First-principles data

## Ag1 Cu1 P1 S4 [No. 82], neutral Ag vacancy, 35-atom simulation cell
r2SCAN+D4 results
DOS within ~0.4 eV of EF: 0.593 states/eV per atom